Calculated properties

Q: What does DFT-HSE06 give for CoTaSc (P4/nbm, no. 125) (fixed TaNbCo cell)?
A: The near-Fermi-level density of states (DOS, window half-width ≈ 0.4 eV) is 0.781 states/eV per atom.

Q: What does BEEF-vdW give for PtNi2IrSc2 (C2/m, no. 12)?
A: The near-Fermi-level density of states (DOS, window half-width ≈ 0.4 eV) is 0.884 states/eV per atom.